compound & space group & system & theory & electronic DOS in a window of about ±0.2 eV centered on the Fermi energy [states/eV per atom] & mean Fermi speed [10⁵ m/s] & G$_{VRH}$ [GPa] & modulus of elasticity (Hill average) [GPa] & c$_{11}$ [GPa] & c$_{12}$ [GPa] & observed \\
\hline
L12 NbRh$_3$ & - & - & r2SCAN meta-GGA & 0.526 & 5.549 & 157.9 & 397.3 & 430.4 & 195.7 & - \\
cubic ScRu & #221 & keeping the TiRu lattice & DFT (PBEsol) & 0.713 & 6.208 & 85.09 & 228.9 & 386.5 & 176.4 & unstrained ScRu (B2, Pm-3m): Young's modulus = 155 GPa \\